Within DFT (r2SCAN), orthorhombic AlZn2O2N (Cmc2_1) is found to have a ρ of 5.00 g/cm³, a ΔE vs. competing phases of 10 meV/atom and a cohesion energy of 4.53 eV atom⁻¹.
When AgInS2 (I-42d) is measured, the density is 5 g/cm³ (chalcopyrite, low-temperature form). Within r2SCAN+rVV10, chalcopyrite AgInS2 (I-42d) is found to have a ρ of 4.91 g/cm³, a ΔE vs. competing phases of -10 meV/atom and a cohesion energy of 3.55 eV atom⁻¹.
When InLiSe2 (orthorhombic, Pna21) is measured, the density is 4.47 g/cm³. chalcopyrite InLiSe2 was studied in DFT (r2SCAN), where its ρ equals 4.41 g/cm³, its ΔE vs. competing phases equals -72 meV/atom and its cohesion energy equals 3.31 eV atom⁻¹.
Cs2MgSnTe4 (I-42m) was studied in r2SCAN+rVV10, where its ρ equals 4.93 g/cm³, its ΔE vs. competing phases equals -18 meV/atom and its cohesion energy equals 3.06 eV atom⁻¹.
BiSc3Te3 (P21/m) was studied in r2SCAN+rVV10, where its ρ equals 5.89 g/cm³, its ΔE vs. competing phases equals 43 meV/atom, its cohesion energy equals 4.48 eV atom⁻¹ and its DOS at the Fermi level equals 0.071 per eV per atom.
Within r2SCAN+U, CuVO(SeO3)2 (P21/c) is found to have a ρ of 4.26 g/cm³ and a ΔE vs. competing phases of 3 meV/atom.
Within DFT (r2SCAN), cubic CdAg (Pm-3m) is found to have a ρ of 9.78 g/cm³, a ΔE vs. competing phases of -3 meV/atom, a cohesion energy of 2.03 eV atom⁻¹ and a DOS at the Fermi level of 0.25 per eV per atom.
triclinic V3Bi2Ba3O14 (P-1) was studied in DFT (r2SCAN), where its ρ equals 5.53 g/cm³, its ΔE vs. competing phases equals 49 meV/atom and its cohesion energy equals 5.47 eV atom⁻¹.
Within DFT (r2SCAN), trigonal ZnRh3Sc2 (P-3m1) is found to have a ρ of 8.39 g/cm³, a ΔE vs. competing phases of -16 meV/atom, a cohesion energy of 5.23 eV atom⁻¹ and a DOS at the Fermi level of 0.24 per eV per atom.
tetragonal SnAu2Pd5 (I4/mmm) was studied in r2SCAN+rVV10, where its ρ equals 13.68 g/cm³, its ΔE vs. competing phases equals -17 meV/atom, its cohesion energy equals 4.50 eV atom⁻¹ and its DOS at the Fermi level equals 0.17 per eV per atom.
tetragonal Hf3Ba4O10 (I4/mmm) was studied in DFT (r2SCAN), where its ρ equals 7.87 g/cm³, its ΔE vs. competing phases equals 0 meV/atom and its cohesion energy equals 6.85 eV atom⁻¹.
Within DFT (r2SCAN), Zr4AuIn3 (P4/mmm) is found to have a ρ of 8.86 g/cm³, a ΔE vs. competing phases of 28 meV/atom, a cohesion energy of 4.62 eV atom⁻¹ and a DOS at the Fermi level of 0.75 per eV per atom.
Within DFT (r2SCAN), monoclinic Zr6C3O2 (C2/m) is found to have a ρ of 6.74 g/cm³, a ΔE vs. competing phases of -25 meV/atom, a cohesion energy of 7.38 eV atom⁻¹ and a DOS at the Fermi level of 0.27 per eV per atom.
Experimentally, BP (F-43m) has a cohesive energy of 5.04 eV per atom (heats of formation). Experimentally, BP (cubic, F-43m) has a density of 2.97 g/cm³ (theoretical density). wurtzite BP was studied in r2SCAN+rVV10, where its ρ equals 2.98 g/cm³, its ΔE vs. competing phases equals 14 meV/atom and its cohesion energy equals 5.41 eV atom⁻¹.
When Ca2MnO4 (I4/mmm) is measured, the density is 4.067 g/cm³ (K2NiF4 type, powder, 298 K, from measured lattice constants, X-ray density). Within DFT (r2SCAN), Ca2MnO4 (I4/mmm) is found to have a ρ of 4.12 g/cm³, a ΔE vs. competing phases of 6 meV/atom and a cohesion energy of 5.48 eV atom⁻¹.
GdPt2In7 (I4/mmm) was studied in DFT (r2SCAN), where its ρ equals 9.78 g/cm³, its ΔE vs. competing phases equals -13 meV/atom, its cohesion energy equals 3.81 eV atom⁻¹ and its DOS at the Fermi level equals 0.29 per eV per atom.
Within DFT (r2SCAN), tetragonal TaCuAg2Te4 (P-42m) is found to have a ρ of 6.51 g/cm³, a ΔE vs. competing phases of -6 meV/atom and a cohesion energy of 3.63 eV atom⁻¹.
hexagonal Bi2ReZr6 (P-62m) was studied in DFT (r2SCAN), where its ρ equals 9.32 g/cm³, its ΔE vs. competing phases equals 5 meV/atom, its cohesion energy equals 5.50 eV atom⁻¹ and its DOS at the Fermi level equals 0.77 per eV per atom.
Ca2Cu (Pnma) was studied in optB86b-vdW, where its ρ equals 2.71 g/cm³, its ΔE vs. competing phases equals -4 meV/atom and its DOS at the Fermi level equals 0.74 per eV per atom.
Within r2SCAN+rVV10, monoclinic Al2Ge2O7 (C2/c) is found to have a ρ of 4.14 g/cm³, a ΔE vs. competing phases of 48 meV/atom and a cohesion energy of 5.75 eV atom⁻¹.
Within r2SCAN+U, HfV3O9 (Cc) is found to have a ρ of 3.61 g/cm³ and a ΔE vs. competing phases of 51 meV/atom.
In the lab, K2Cr4O13 (Pc) shows a density of 2.66 g/cm³ (X-ray density, X-ray diffraction). K2Cr4O13 (Pc) was studied in r2SCAN+U, where its ρ equals 2.72 g/cm³ and its ΔE vs. competing phases equals 40 meV/atom.
trigonal Zn2SrSb2 (P-3m1) was studied in DFT (r2SCAN), where its ρ equals 5.64 g/cm³, its ΔE vs. competing phases equals -41 meV/atom, its cohesion energy equals 2.57 eV atom⁻¹ and its DOS at the Fermi level equals 0.012 per eV per atom.
triclinic Ga2Fe9O12 (P-1) was studied in r2SCAN+U, where its ρ equals 5.85 g/cm³ and its ΔE vs. competing phases equals 53 meV/atom.